Calculated properties

According to DFT-PBE, substitutional N on the O site (N_O) (3-fold site) in ordered Hf0.25Zr0.5Ti0.25O2 in P-42m (12.5% N doping) has a cell length a of 5.144 angstrom, a length of lattice vector c of 5.122 angstrom, an average distance from the dopant site to its 3 nearest neighbors of 2.159 angstrom and a relative change in volume per atom of 2.325 %.

At the DFT (LDA) level, a 2D sheet of ordered Sn0.5Ge0.5Se in P2_1/m (3L) shows an electron effective mass of 0.19 m_e.

At the HSE06@PBE level, the (010) surface of Li2HfO3 in C2/c (4.5 Å film) shows a theoretical minimum direct band gap of 3.603 eV.

According to DFT-PBE, a 2D sheet of ordered HfNCl0.5Br0.5 in R3m (2L) (remark: doubtful) has an E_vac − E_CBM of 4.20 eV.

According to PBE+D3(BJ), a (10-10) slab of CdPbS2 in R-3m (thickness t = 5.8 Å) (remark: doubtful: it includes the strain energy of another functional's geometry) has a surface energy per unit area of 0.70 J/m2.

At the DFT-PBE level, a neutral vacant Li site (Va_Li) (site 3 of 6) in MgLi11 in P-6m2 (48-atom host supercell, Li-rich regime) (remark: doubtful: it includes the strain energy of another functional's geometry) shows a formation energy of 0.64 eV.

At the r2SCAN+D4 level, a (100) slab of MgSb2O6 in P4_2/mnm (thickness t = 4.7 Å) (remark: doubtful: it includes the strain energy of another functional's geometry) shows a surface energy per unit area of 1.68 J/m2.

According to DFT-PBEsol, a F substitutional (F_C) in a sheet of C (substitution level 1/32) (remark: doubtful) has a net magnetic moment of the simulation cell (spin only) of 0.333 μB and a max. atomic spin moment ms of 0.024 μB.

At the DFT (r2SCAN) level, a (110) slab of Mo6C5 in C2/m (thickness t = 8.8 Å) shows an avg. NN distance rNN of 2.003 angstrom, a z_max − z_min of the slab's atomic positions of 7.449 angstrom and a minimum distance between any two atoms of 1.937 angstrom.

At the DFT-PBEsol level, a (010) slab of ordered Sc0.75Al0.25N in C2/m (thickness t = 7.7 Å) shows an avg. NN distance rNN of 2.034 angstrom, a z_max − z_min of the slab's atomic positions of 6.115 angstrom and a minimum distance between any two atoms of 1.878 angstrom.

According to r2SCAN+D3(BJ), BiSb5Se2Te7 in Cm (remark: doubtful: the gap is so narrow that the bands may be inverted) has a harmonic average of the effective mass of holes over crystal directions of 0.195 m_e.

According to DFT-PBEsol, substitutional Zn on the Cu site (Zn_Cu) in L12 CuAu3 (substitution level 1/8) has a substitutional energy of -0.45 eV.

According to PET-OMat-S+D3(BJ) (machine-learned potential), AlScInN3 in Cm has a formation enthalpy of -1.08 eV/atom.

According to WC, rock-salt YSe in Fm-3m (remark: doubtful) has a D(E) averaged from about 0.4 eV below to about 0.4 eV above EF of 0.434 states/eV per atom.

According to DFT-PBE, wurtzite-derived ZnSiN2 has a formation enthalpy of -0.77 eV/atom.

At the DFT (r2SCAN) level, a (001) slab of rock-salt SiC (thickness t = 16.2 Å) shows a D(E) averaged from about 0.2 eV below to about 0.2 eV above EF of 0.186 states/eV per atom.